| Formula | Space group | Method | Remark | Volume [Å³/atom] |
|---|---|---|---|---|
| IrPdGe₂ | Pmn2₁ | PBEsol | - | 15.5 |
| SrIrSiGe₂ | Fmm2 | PET-MAD-S 1.6 (machine-learned potential) | - | 19.5 |
| Au7Ag2 | P-31m | PBEsol | - | 16.9 |
| VPd₂NiGe₂ | P2₁/m | r2SCAN | - | 14.1 |
| Zr2Rh2In | P4/mbm | PET-OMat-S (machine-learned potential) | - | 19.0 |
| MgLaCuP₂ | P3m1 | MACE-MPA-0 (machine-learned potential) | - | 20.6 |
| B₂TeSeS₂ | P1̄ | r2SCAN+D3(BJ) | - | 24.5 |
| Cs₄RhO₄ | I4/m | PBEsol | not the ground state | 23.9 |